formula; symmetry; case; method; remark; result
ScAgBa2O4(110) surface; P4/mmm; -; DFT (r2SCAN); may be polar; surface energy 1.76 J/m2
Ba3W2O9; R-3c; (01-12) surface; DFT (r2SCAN); -; "semilocal electron affinity 2.39 eV; semilocal ionisation energy 6.32 eV"